Computed values

Hg5SeTe5Zn [P1, triclinic], point defect Zn_Hg^{0} (site 3 of 5), 36-atom simulation cell by hybrid DFT (HSE06) → calculated E_gap (HOMO-LUMO) 0.140 eV
CdPSb [C2, monoclinic], point defect Bi_Sb, 1 of 8 replaced by DFT (LDA) → calculated E_gap (HOMO-LUMO) 0.068 eV